First-principles data

formula & space group & system & theory & remark & ω$_{max}$(Γ) [cm^-1] & experiment \\
\hline
KTaO3 & Cmmm & - & DFT (PBEsol) & without LO-TO splitting & 806 & KTaO3 (phase not stated): highest zone-centre phonon = 837 cm⁻¹ (12 K, LO4 mode, infrared) \\
monoclinic Ag2 Ge1 S3 Te1 Zn1 & Cm & - & DFT (r2SCAN) & without LO-TO splitting & 363 & - \\
monoclinic Al1 Ga2 Sb1 Te3 & Cm & lattice fixed to that of Ga$_2$AlAsTe$_3$ & PET-OMAD-S (machine-learned potential) & without LO-TO splitting & 373 & - \\
trigonal La-Ag-In compound La$_2$AgIn$_3$ & P3m1 & - & PET-MAD-S 1.6 (machine-learned potential) & without LO-TO splitting & 161 & - \\